Calculations on Pd3Zn2Al2 in #166 with HSE06 yield a calculated bandgap energy of 0.0 eV. Calculations on a (0 1 0) slab of CaZn2AlSi in #44 (12.3-Å-thick slab) with LDA yield a calculated bandgap energy of 0.0 eV. Calculations on a (10-10) slab of TaIrCo in #194 (3.7-Å-thick slab) with HSE06 yield an E_vac − E_F of 4.1 eV. With r2SCAN, we obtain for Pt4Au5 in #139 an electronic DOS in a window of about ±0.2 eV centered on the Fermi energy of 0.691 states/eV per atom. Calculations on a (1 1 0) slab of LaSc5Zn4 in #123 (9.4-Å-thick slab) with PBEsol yield an E_vac − E_F of 3.6 eV. Calculations on a (10-10) slab of Cd6S2Se3Te in #157 (6.4-Å-thick slab) with TM yield an IP of 5.8 eV. Calculations on a (0 1 0) slab of Sc6SiS5 in #12 (5.5-Å-thick slab) with HSE06 yield a calculated bandgap energy of 0.0 eV. Calculations on a (1 1 0) slab of In2BiO5 in #15 (10.0-Å-thick slab) with HSE06 (remark: doubtful: the cells may differ in a second way, such as a distortion that only some of them made, so their differences needn't come from the stated change) yield an IP of 7.4 eV.